Calculations on HfZr3O8 in C222 (on the lattice of HfTi3O8) with r2SCAN meta-GGA yield a me* of 0.52 m_0.

Calculations on Sr3SnSe in Pm-3m with vdW-DF2 yield a polycrystalline longitudinal sound velocity of 3.514 km s⁻¹, an aggregate shear-wave velocity VS of 2.003 km s⁻¹ and a Debye temperature from elastic constants of 191.2 K.

With r2SCAN meta-GGA, we obtain for CaIn2Sb in P4/mmm (at 3 GPa) a mean atomic volume of 25.3 Å³ per atom.

With GGA-PBEsol, we obtain for TiMoTaO6 in P-31c (+1.5% uniaxial strain along [11-20]) a maximum site-projected spin moment of 2.104 μB, a strain energy of 2.014 meV atom⁻¹ and a stress along the uniaxial loading direction (positive for tension) of 4.082 GPa.

With rMGGAC, we obtain for Rb2HfClBr5 in I4mm a calculated lowest direct band-gap energy E_dir of 3.988 eV.

With PET-OMat-S (machine-learned potential), we obtain for Cu3Bi in I4/mmm (on the lattice of Ni3Bi) a K0 of 167 GPa.

Calculations on LaRuRhPt3 in Imma with r2SCAN meta-GGA yield a formation energy of -0.57 eV/atom.

Calculations on SnCu3O4 in Pmm2 with GGA-PBEsol yield a magnetic moment of 0.04 μB per atom.

With r2SCAN meta-GGA, we obtain for Ga2Al2B3As7 in R3m (at 5 GPa) a relative volume change of -4.897 %.

Calculations on RuIrO4 in Pmn2_1 (+2.4% biaxial strain in the (001) plane, other dimensions held) with PBEsol+DMFT yield a max. long-lived d moment (PM state) of 0.509 μB, a highest instantaneous on-site magnetic moment of the d electrons of 1.569 μB and a mass enhancement factor of 1.285.

Calculations on Sn4Se3Te in Pm with DFT-LDA yield a directionally averaged hole effective mass (harmonic mean) of 0.315 m_0.

Calculations on NbOBrI2 in C2/m (+0.5% biaxial strain in the (010) plane) with rev-vdW-DF2 yield a mean atomic volume of 29.4 Å³ per atom.

Calculations on MgZn3Se4 in P-43m with HSE06 hybrid DFT yield a formation energy of -1.00 eV/atom.

With GGA-PBEsol, we obtain for Hf4InGaC2 in R-3m a formation energy of -0.77 eV/atom.

Calculations on VPdAu6 in C2/m with SevenNet-l3i5 (machine-learned potential) yield a mean atomic volume of 17.3 Å³ per atom.

Calculations on PtRu8 in I4/mmm with MACE-MPA-0 (machine-learned potential) yield a K0 of 313 GPa.